bare, unpassivated (-111) surface of the monoclinic polymorph of HfO2, C atom (bonded to 3 H and O) of intact adsorbed SiMe3(OMe), 0.76 nm⁻² coverage / HSE06 ΔSCF on r2SCAN+rVV10 geometries (remark: not checked against measurements) / core-level C 1s binding-energy shift relative to C bonded to 3 H and O in gaseous SiMe3(OMe): -0.09 eV
pristine Cu2O (111) facet, C atom (in C5HF6O2; bonded to H and 2 C) of reacted hexafluoroacetylacetone (enol) (split into C5HF6O2 (on Cu) and H (on O)), 0.81 nm⁻² coverage / r2SCAN ΔSCF on r2SCAN+rVV10 geometries (remark: not checked against measurements; another termination may be more stable; the surface is metastable, as it has a lower form; includes a rearrangement of the slab; other products may be lower; less sure, as electrons probably drifted into a level that the hole pulls down) / C 1s binding energy minus that of C attached to H and 2 C in gas-phase hexafluoroacetylacetone: -2.11 eV / final-state (screening) part of the C 1s shift (relative to C bonded to H and 2 C in gaseous Hhfac): -2.08 eV
clean (100) facet of the cubic polymorph of TaN (distorted structure), C atom (bonded to 3 H and C; one of 4 alike) of intact adsorbed Hf(NEtMe)4, 0.65 nm⁻² coverage / RPBE ΔSCF on r2SCAN+rVV10 geometries (remark: not checked against measurements; the thin slab distorts; the surface is metastable, as it has a lower form; the slab is probably too thin, so it may be 0.4 eV off; the hole is probably overscreened in this small cell; a charge-transfer final state, so the main line may lie higher) / core-level C 1s binding-energy shift (relative to C bonded to 3 H and C in gaseous Hf(NEtMe)4, after adding the adsorbate-free surface's work function): -0.54 eV
pristine NiSi(010) in the Pnma setting with b as the smallest lattice parameter, C atom (bonded to H, 2 C and Co, and to Ni of the surface) of intact adsorbed CoCp2, 0.89 nm⁻² coverage / r2SCAN ΔSCF on r2SCAN+rVV10 geometries (remark: not checked against measurements; the thin slab distorts; the surface is metastable, as it has a lower form; partly dissociated, with a bond stretched by over 18%; a bond of the surface opens) / shift in C 1s core ionisation energy (binding energy plus adsorbate-free surface work function) relative to carbon attached to 4 H in CH4 gas: -1.50 eV / C 1s binding-energy shift excluding final-state relaxation, with the pre-adsorption surface work function added (reference: C bonded to 4 H in gas-phase CH4): 2.77 eV / final-state (FS) term of the C 1s CLS (ref. C bound to 4 H in CH4 gas, adsorbate-free surface WF added): -4.27 eV
hydroxylated α-cristobalite SiO2(101) (single silanols, 4.9 OH/nm²), C atom (in C5H5Ni; bonded to H, 2 C and Ni; one of 5 alike) of the adsorbed product of the step O-H* + NiCp2 → O-Ni(C5H5)* + CpH, 0.61 nm⁻² coverage / HSE06 ΔSCF on r2SCAN+rVV10 geometries (remark: not checked against measurements; the product may have lower forms) / C 1s BE shift from C with 4 bonded H neighbors in CH4 vapor: -0.21 eV
Si(100)-(2×1), with one F on each dimer atom, C atom (in C9H17HfN2; bonded to 3 H and N; one of 4 alike) of reacted HfCp(NMe2)3 (split into C9H17FHfN2 (with F from the slab, with no bond to the surface) and C2H6N (on Si)), coverage 0.85 per nm² / HSE06 ΔSCF on r2SCAN+rVV10 geometries (remark: not checked against measurements; other products may be lower) / XPS C 1s chemical shift referenced to C bonded to 3 H and one N in gaseous tris(dimethylamido)cyclopentadienylhafnium: 0.45 eV
OH-terminated amorphous Al2O3 (7.2 OH nm⁻²), C atom (bonded to 3 H and C; one of 3 alike) of intact adsorbed tBuOH, 0.90 nm⁻² coverage / PBEsol ΔSCF on r2SCAN+rVV10 geometries (remark: not checked against measurements; one small patch, and a learned potential made the glass; the surface is metastable, as it has a lower form) / core-level C 1s binding-energy shift (relative to C bonded to 3 H and C in gaseous tBuOH): 0.17 eV
H-terminated Si0.5Ge0.5(100)-(2×1) (one H per dimer atom), C atom (in C5H3F6O2; bonded to 3 F and C; one of 2 alike) of reacted hexafluoroacetylacetone (enol) (turned into C5H3F6O2 (with H from the slab, on Si)), 0.82 nm⁻² coverage / PBEsol ΔSCF on r2SCAN+rVV10 geometries (remark: not checked against measurements; one random arrangement of the alloy; other products may be lower) / core-level shift of C 1s with respect to the C bonded to 3 F and C in gaseous hexafluoroacetylacetone, averaged over 2 such atoms: -1.93 eV
Mo(110)-(2×1)-O (θ = 1/2, 3-fold hollow sites), C atom (in C4H10N; bonded to 2 H, N and C; one of 2 alike) of reacted Hf(NEt2)4 (split into C12H30HfN3 (on O) and C4H10N (on Mo)), 0.55 nm⁻² coverage / RPBE ΔSCF on r2SCAN+rVV10 geometries (remark: not checked against measurements; other products may be lower) / core-level C 1s binding-energy shift (relative to C bonded to 2 H, N and C in gaseous Hf(NEt2)4, a mean over 8 such atoms, after adding the adsorbate-free surface's work function): -0.52 eV
adsorbate-free Rh(111), C atom (bonded to 3 H and N) of intact adsorbed HNEtMe, 1.01 nm⁻² coverage / RPBE ΔSCF on r2SCAN+rVV10 geometries (remark: not checked against measurements) / core-level C 1s binding-energy shift (relative to C bonded to 3 H and N in gaseous HNEtMe, after adding the adsorbate-free surface's work function): -0.76 eV
bare anatase TiO2(101), C atom (bonded to 2 H and 2 C) of intact adsorbed EtCOOH, coverage 0.86 per nm² / r2SCAN ΔSCF on r2SCAN+rVV10 geometries (remark: not checked against measurements) / core-level C 1s binding-energy shift (relative to C bonded to 2 H and 2 C in gaseous EtCOOH): -0.31 eV / initial-state part of the C 1s shift (relative to C bonded to 2 H and 2 C in gaseous EtCOOH): 0.82 eV / final-state (screening) part of the C 1s shift (relative to C bonded to 2 H and 2 C in gaseous EtCOOH): -1.13 eV
adsorbate-free W(110), C atom (bonded to H and 2 C, and to 2 W of the surface; one of 3 alike) of intact adsorbed HfCp(NMe2)3, 0.88 nm⁻² coverage / RPBE ΔSCF on r2SCAN+rVV10 geometries (remark: not checked against measurements; partly dissociated, with a bond stretched by over 18%) / core-level C 1s binding-energy shift (relative to C bonded to H, 2 C and Hf in gaseous HfCp(NMe2)3, after adding the adsorbate-free surface's work function): -0.92 eV
nitrided SiO2 film on a 4H-SiC(11-20) substrate, C atom (bonded to 1 H at 1.11 Å and 3 Si at 1.94 to 1.99 Å; bonded to the added H; 6.9 Å into the 4H-SiC from the other interface) at interstitial H (charge +1; 7.3 Å into the 4H-SiC from the interface) in a stack / r2SCAN ΔSCF on HSE06 geometries (remark: atoms' shifts narrowly missed their lab check; one small model of the interface) / change in the same atom's C 1s binding energy on introducing the defect: 1.66 eV
hydroxylated monoclinic ZrO2(-111), with 4.5 bridging OH per nm², C atom (in C12H29N3Ta; bonded to 3 H and C; one of 7 alike) of the adsorbed product of the step O-H* + Ta(NtBu)(NEt2)3 → O-Ta(NtBu)(NEt2)2* + HNEt2, coverage 0.75 per nm² / r2SCAN ΔSCF on r2SCAN+rVV10 geometries (remark: not checked against measurements; the product may have lower forms) / core-level C 1s binding-energy shift (relative to C bonded to 3 H and C in gaseous Ta(NtBu)(NEt2)3, C-C 1.53 Å): -0.41 eV / initial-state part of the C 1s shift (relative to C bonded to 3 H and C in gaseous Ta(NtBu)(NEt2)3, C-C 1.53 Å): 0.50 eV / final-state (screening) part of the C 1s shift (relative to C bonded to 3 H and C in gaseous Ta(NtBu)(NEt2)3, C-C 1.53 Å): -0.91 eV
bare Cu(111), C atom (bonded to 3 F and I) of intact adsorbed CF3I, coverage 1.14 per nm² / PBEsol ΔSCF on r2SCAN+rVV10 geometries (remark: not checked against measurements) / C 1s CLS (reference: C bonded to 3 F and I in CF3I gas, WF of the adsorbate-free surface added): -4.34 eV
bare Ru(0001), C atom (in C7H9Ru; bonded to 3 C and Ru) of the adsorbed product of the step Ru(EtCp)2 → Ru(EtCp)* + EtCp*, coverage 0.99 per nm² / RPBE ΔSCF on r2SCAN+rVV10 geometries (remark: not checked against measurements; the product may have lower forms) / core-level C 1s binding-energy shift (relative to C bonded to 3 C and Ru in gaseous Ru(EtCp)2, after adding the adsorbate-free surface's work function): -0.48 eV
bare (0001)-oriented β-Si3N4 surface, C atom (bonded to 3 H and N; C-N 1.50 Å) of intact adsorbed Ta(NMe2)5, 0.67 nm⁻² coverage / PBEsol ΔSCF on r2SCAN+rVV10 geometries (remark: not checked against measurements; the surface is metastable, as it has a lower form; at best metastable, as a reacted form is lower) / carbon 1s core-level binding-energy shift relative to C bonded to 3 H and N in gaseous Ta[N(CH3)2]5: -0.26 eV
(111) facet of Y2O3 in the bixbyite structure, hydroxylated to 3.1 bridging OH per nm², C atom (in C6H18N3Ti; bonded to 3 H and N; one of 6 alike) of the adsorbed product of the step O-H* + Ti(NMe2)4 → O-Ti(NMe2)3* + HNMe2, 0.52 nm⁻² coverage / PBEsol ΔSCF on r2SCAN+rVV10 geometries (remark: not checked against measurements; the product may have lower forms) / C 1s BE shift, ref. C bonded to 3 H and N in gaseous Ti(NMe2)4, averaged over 8 such atoms: -1.06 eV
cubic diamond (C), sulfur–sulfur complex (S_{C}–S_{C}), charge 0, atom: C with 4 C at 1.54 to 1.59 Å, 2.5 Å from the defect / r2SCAN ΔSCF (remark: such values missed their lab check; one k-point can split like atoms by about 0.3 eV) / C 1s core-electron binding energy shift (ΔCEBE) relative to the pristine lattice: 0.11 eV / initial-state term of ΔEB(C 1s) (defective minus perfect crystal): 0.24 eV / final-state contribution to the C 1s core-level shift relative to the perfect crystal: -0.13 eV
(0001) face of wurtzite-structure ZnO after hydroxylation, carrying 5.6 OH bridges per nm², C atom (in C9H17N2Zr; bonded to H, 2 C and Zr; one of 5 alike) of the adsorbed product of the step O-H* + ZrCp(NMe2)3 → O-Zr(C5H5)(NMe2)2* + HNMe2, 0.92 nm⁻² coverage / r2SCAN ΔSCF on r2SCAN+rVV10 geometries (remark: not checked against measurements; the slab has an unscreened polarization field; the product may have lower forms) / ΔEB(C 1s) relative to C(H, 2 C, Zr) in gaseous ZrCp(NMe2)3: -2.15 eV / initial-state part of the C 1s shift (relative to C bonded to H, 2 C and Zr in gaseous ZrCp(NMe2)3): -1.33 eV / final-state (screening) part of the C 1s shift (relative to C bonded to H, 2 C and Zr in gaseous ZrCp(NMe2)3): -0.82 eV
pristine TiN (100) facet, C atom (bonded to 2 H, N and C) of intact adsorbed HNEtMe, 0.86 nm⁻² coverage / PBEsol ΔSCF on r2SCAN+rVV10 geometries (remark: not checked against measurements; the hole is probably overscreened in this small cell) / core-level C 1s binding-energy shift (relative to C bonded to 2 H, N and C in gaseous HNEtMe, after adding the adsorbate-free surface's work function): -1.31 eV
bare hexagonal La2O3(0001), C atom (bonded to 3 H and C) of intact adsorbed acetic acid, coverage 0.83 per nm² / PBEsol ΔSCF on r2SCAN+rVV10 geometries (remark: not checked against measurements; at best metastable, as a reacted form is lower; a little less sure, as it converged slowly) / C 1s binding energy shift relative to C bonded to 3 H and C in gas-phase AcOH: -2.25 eV
2×1-reconstructed Ge(100) slab with both atoms of every dimer singly H-terminated, C atom (in C4H10AlO; bonded to H, O and 2 C) of the adsorbed product of the step Ge-H* + AlMe2(OiPr) → Ge-AlMe(OiPr)* + CH4, 0.78 nm⁻² coverage / PBEsol ΔSCF on r2SCAN+rVV10 geometries (remark: not checked against measurements; the product may have lower forms) / C 1s CLS (zero at C attached to H, O and 2 C in gas-phase Me2AlOiPr): -1.09 eV
OH-terminated amorphous InGaZnO4 (6.9 OH nm⁻²), C atom (in C4H13N2OSn; bonded to 3 H and N; C-N 1.48 Å; one of 2 alike) of the adsorbed product of the step O-Sn(NMe2)3* + H2O → O-Sn(NMe2)2(OH)* + HNMe2 (earlier: Sn(NMe2)4 binds at O-H and loses NMe2 as HNMe2), 0.86 nm⁻² coverage / HSE06 ΔSCF on r2SCAN+rVV10 geometries (remark: not checked against measurements; one small patch, and a learned potential made the glass; the surface is metastable, as it has a lower form; the product may have lower forms) / C 1s CLS w.r.t. C coordinated to 3 H and 1 N in a free Sn(NMe2)4 molecule: -0.80 eV
4H-SiC (P63mc), Cl on C's site, 4H polytype, charge +1, on the C site with 4 Si at 1.88 to 1.90 Å, atom: C with 4 Si at 1.82 to 1.91 Å, 3.1 Å from the defect / r2SCAN ΔSCF (remark: such values missed their lab check; the ground state's spin is unsure) / carbon 1s core-electron binding energy minus its value at the same site in the defect-free lattice: 0.76 eV / C 1s XPS chemical shift vs. the mean of all carbon sites in the defect-free crystal: 0.73 eV / initial-state C 1s binding-energy shift with respect to the corresponding site in the pristine crystal: 0.80 eV / core-hole screening component of the carbon 1s XPS chemical shift vs. the same crystallographic site in the defect-free crystal: -0.04 eV